Calculated properties

- TaMoS2Te2 (#156), Bi_Te defect (next to 3 Mo), x_Bi = 25%: DFT-LDA (remark: doubtful) N(E) within ~0.4 eV of EF 0.611 states/eV per atom
- GeSi2N4 (#6), In_Ge defect (site 2 of 2), 1 of 4 replaced: GGA-PBE (remark: doubtful: the moment doesn't fit the electron count, so bands are partly filled on this k-mesh) M_tot per cell 0.667 Bohr magnetons, maximum local spin moment 0.257 Bohr magnetons
- CsKS3 (#36): HSE06@PBE computed E_gap 2.5 eV
- CoNbO4 (C2/m), (100) surface, 11.5 Å film: GGA-PBEsol mean NN distance 1.869 Å, film thickness t from the outermost nuclear positions 10.25 Å, shortest interatomic distance 1.787 Å
- tetragonal strontium tungstate(001) surface, t_film = 8.9 Å: GGA-PBEsol valence band maximum below the vacuum level 7.3 eV
- ordered Mg0.2Cd0.8S0.2Te0.8(010) surface (#8), t_film = 6.9 Å: r²SCAN CBM depth below vacuum 3.6 eV
- Na5C3N6 (#229), neutral v_Na defect (site 2 of 2), relative to the pure elements, supercell of 28 atoms: MACE-MPA-0 (machine-learned potential) formation energy 2.6 eV
- cubic La2O3 (Ia-3): SCAN computed largest energy gap near the Fermi level 3.852 eV, computed energy gap between occupied and unoccupied states 3.852 eV; vs lab value: La2O3 (C-form, Ia-3): optical gap 5.6 eV (film, onset of strong absorption, UV absorption edge)